DFT results

Compound & Space group & Case & Functional & Remark & Result \\
\hline
ZrSiO4 & I41/amd & Cu interstitial (Cu_i), minimum-energy geometry along the jump path & PBEsol & not checked against measurements & relaxation volume ΔV_rel of the +1 charge state, Fermi energy at the valence band edge 7.3 Å³; Ω_rel for q = +1 with E_F at the conduction-band minimum 11.5 Å³ \\
rock-salt ZrN & - & substitutional Ag on the Zr site (AgZr) & PBEsol & not checked against measurements & relaxation volume ΔV_rel 2.3 Å³; dE_f/dε for biaxial strain in the (001) plane, tension positive -63 meV/%; slope of defect formation energy vs. axial tensile strain, uniaxial stress in the [100] direction -26 meV/% \\
Ru & P63/mmc & B migration by the interstitial mechanism, at the highest saddle for diffusion in three dimensions, B next to 6 Ru & r2SCAN & rough, from a coarse k-mesh & relaxation volume ΔV_rel 11.6 Å³ \\
C & Fd-3m & C self-interstitial adjacent to a H interstitial (C_i–H_i), most stable geometry for each charge state & HSE06 & - & relaxation volume ΔV_rel of the +1 charge state, Fermi energy at the valence band edge 12.4 Å³; Ω_rel for q = +1 with E_F at the conduction-band minimum 13.2 Å³; lowest (most negative or least positive) strain derivative of the formation energy among defect orientations, (001) biaxial tension, charge state +1, Fermi level at the valence band maximum -787 meV/%; (dE_f/dε_∥)_max over orientations, (001) biaxial strain, tension positive, q = +1, E_F = E_VBM -341 meV/%; strain sensitivity of the defect formation energy under [110] uniaxial tensile stress, signed minimum over orientations (q = +1, Fermi level at VBM) -414 meV/%; max ∂E_form/∂ε for [110] uniaxial stress, tension positive, maximum taken over orientations, charge state q = +1, ε_F = VBM -143 meV/% \\